DFT results

La2Zn6Sn3 [P-62m]
functional: r2SCAN
volume per atom: 21.9 Å³/atom

ordered Zr0.8Ti0.2O [P31m]
functional: r2SCAN+U
volume per atom: 12.4 Å³/atom

BeTe (beryllium telluride) [Pnnm]
functional: r2SCAN+rVV10
volume per atom: 23.4 Å³/atom

gamma-Nb4N3 [I4/mmm]
functional: r2SCAN
volume per atom: 11.9 Å³/atom

Sn2Na2S3 [Cm]
functional: r2SCAN
volume per atom: 26.1 Å³/atom

Al4Mn5CdAs4Se6 [R3m]
functional: r2SCAN
volume per atom: 24.3 Å³/atom

NaC4 [Immm]
functional: r2SCAN
volume per atom: 15.8 Å³/atom

GaFe4GeTe3 [P-3m1]
functional: r2SCAN
volume per atom: 22.8 Å³/atom